Calculated properties

We ran DFT (r2SCAN) on c-SrTiO$_{3}$:Ce (Pm-3m) with Ce_Sr on 6.25% of Sr sites, 1.0×10²¹ cm⁻³ (non-SOC calculation, ordered array of neutral impurities, host at its undoped r2SCAN lattice constants) (remark: not checked against measurements; forms that distort the whole host were lower) and found that its share of the conduction band edge on Ce is 0.3 % and its spin splitting of the conduction band edge (minority minus majority) is 0.000 eV.